Simulation summary

HgZn₂S₃(110) (space group P2₁), t_film = 7.6 Å
functional: PET-OMat-S (machine-learned potential)
surface energy: 0.25 J/m²

Si₂CSn(100) (space group Fmm2), t_film = 5.5 Å
functional: r2SCAN+SOC
remark: doubtful: it includes the strain energy of another functional's geometry
surface energy: 1.14 J/m²

AgZnVO₄(100) (space group I4̄), t_film = 7.6 Å
functional: PBEsol
surface energy: 0.47 J/m²

CaSnF₆(001) (space group Fm3̄m), t_film = 4.2 Å
functional: WC
remark: doubtful: it includes the strain energy of another functional's geometry
surface energy: 0.43 J/m²

AgCu₉(110) (space group Pmmm), t_film = 6.3 Å
functional: EAM (force field)
surface energy: 1.17 J/m²

SrMnSb₂(100) (space group P4/nmm), t_film = 8.7 Å
functional: PET-OMat-S (machine-learned potential)
remark: not the ground state
surface energy: 0.38 J/m²

BaSr₂Zn(110) (space group P4/mmm), t_film = 5.6 Å
functional: PBEsol
surface energy: 0.42 J/m²

Mn₂Rh₃Sb(101̄0) (space group P3̄m1), t_film = 3.8 Å
functional: SevenNet-0 (machine-learned potential)
surface energy: 1.81 J/m²

RhCo₃(0001) (space group P6₃/mmc), t_film = 8.1 Å
functional: MS-PBEl
remark: doubtful: it includes the strain energy of another functional's geometry
surface energy: 2.03 J/m²

Pd₄Te(110) (space group P4̄2₁c), t_film = 15.2 Å
functional: r2SCAN
surface energy: 0.77 J/m²

MgCdSeTe(112̄0) (space group R3m), t_film = 11.0 Å
functional: r2SCAN+D3(BJ)-ATM
remark: doubtful: it includes the strain energy of another functional's geometry
surface energy: 0.42 J/m²

Ag₂In(001) (space group Cmcm), t_film = 9.6 Å
functional: r2SCAN+SOC
remark: doubtful: it includes the strain energy of another functional's geometry
surface energy: 0.67 J/m²

Mn2CoZn (space group P4mm), (110) surface, 8.0 Å film
functional: MACE-MPA-0 (machine-learned potential)
surface energy: 1.76 J/m²

Cu₂Al(101̄0) (space group P3̄m1), t_film = 7.1 Å
functional: r2SCAN+D3(BJ)-ATM
remark: doubtful: the cells may differ in a second way, such as a distortion that only some of them made, so their differences needn't come from the stated change
surface energy: 1.81 J/m²

Mg3Pd2Ag3 (space group P-62m), (10-10) surface, 18.8 Å film
functional: PET-OMat-S (machine-learned potential)
surface energy: 1.08 J/m²

Au₅AgZn₄(110) (space group P4/mmm), t_film = 6.4 Å
functional: HSE06
remark: doubtful: it includes the strain energy of another functional's geometry
surface energy: 0.86 J/m²

CaVGe₃(101̄0) (space group P6₃/mmc), t_film = 15.9 Å
functional: PET-OMAD-S (machine-learned potential)
surface energy: 0.92 J/m²

MgTiIrPt(100) (space group I4̄m2), t_film = 6.2 Å
functional: HSE06
remark: doubtful: it includes the strain energy of another functional's geometry
surface energy: 2.17 J/m²

MgPb4S4Se (space group Imm2), (100) surface, 8.1 Å film
functional: HSE06
remark: doubtful: it includes the strain energy of another functional's geometry
surface energy: 0.33 J/m²

W₂B₃(010) (space group Imm2), t_film = 12.3 Å
functional: r2SCAN
surface energy: 3.55 J/m²

TaNb₄Ga₃(101) (space group I4/mcm), t_film = 6.8 Å
functional: HSE06
remark: doubtful: it includes the strain energy of another functional's geometry
surface energy: 2.35 J/m²

Co₄PdNi(010) (space group Amm2), t_film = 7.6 Å
functional: HISS
remark: doubtful: it includes the strain energy of another functional's geometry
surface energy: 1.07 J/m²

CaPt₂Ga₂(100) (space group I4/mmm), t_film = 6.1 Å
functional: HSEsol
remark: doubtful: it includes the strain energy of another functional's geometry
surface energy: 1.14 J/m²

CaYCu₂Ge₂(112̄0) (space group P3̄m1), t_film = 6.3 Å
functional: r2SCAN
surface energy: 1.44 J/m²